Computed values

When Zr₂TiCN₂ in P3m1, #156 (+2.4% shear strain between [0001] and [1-100]) is calculated with PBEsol+DMFT, the max. long-lived d moment (PM state) is 0.074 μB, the largest unscreened (instantaneous) d-shell local moment is 1.443 μB and the quasiparticle mass enhancement factor m*/mb is 1.050. When the Zr-Sn compound Zr₃Sn in I-4, #82 is calculated with BEEF-vdW, the formation energy per atom is -0.3 eV atom⁻¹. When GeSb in R3m (on the lattice of SiSb) is calculated with r2SCAN+rVV10, the elastic tensor component C33 is 25.94 GPa, the elastic tensor component C44 is 12.80 GPa and the Poisson's ratio νH in the Hill approximation is 0.239. When yttrium indium selenide (YInSe₃) in R3m, #160 is calculated with r2SCAN+D3(BJ), the formation energy per atom is -1.4 eV atom⁻¹. When lanthanum copper oxide (LaCuO₂) in P6₃/mmc, #194 is calculated with GGA-PBEsol, the frequency of the lowest Γ-point optical mode (negative values denote imaginary frequencies) is 29.52 1/cm. We ran PET-OMat-S (machine-learned potential) on Ni₆In₂Sn₄BiSb in P1, #1 and found that its K0 is 93 GPa. When MgLa2Co2 in Cmmm (+1.2% uniaxial strain along [001]) is calculated with r²SCAN, the N(E) within ~0.2 eV of EF is 0.730 states/eV per atom, the spin polarization near EF is -22.03 % and the highest spin magnetic moment among all atomic sites is 1.359 μB. When InGa₅Te₃Se₃ in Cm, #8 is calculated with HSEsol, the calculated minimum direct band gap is 1.594 eV. We ran B3LYP on barium titanium tin oxide (Ba₂TiSnO₆) in Fm-3m, #225 (-2.25% biaxial strain in the (001) plane, other dimensions held) and found that its calculated minimum direct band gap is 5.281 eV. We ran r2SCAN+rVV10 on the Nb-Ru-Cu compound Nb₄Ru₅Cu in C2/m, #12 and found that its N(E) within ~0.2 eV of EF is 0.488 states/eV per atom. We ran PET-MAD-S 1.6 (machine-learned potential) on tungsten molybdenum germanide (WMo₄Ge₃) in I4/mcm, #140 and found that its elastic tensor component C44 is 88.74 GPa, its Poisson's ratio νH in the Hill approximation is 0.277, its longitudinal sound speed in the polycrystalline material is 5.631 km/s, its polycrystalline transverse sound velocity is 3.127 km/s and its elastic-constant Debye temperature TD is 419.8 K. When NpCuPO in P4/nmm, #129 is calculated with OFR2, the N(E) within ~0.2 eV of EF is 0.801 states/eV per atom, the spin polarization near EF is 93.50 % and the highest spin magnetic moment among all atomic sites is 3.147 μB.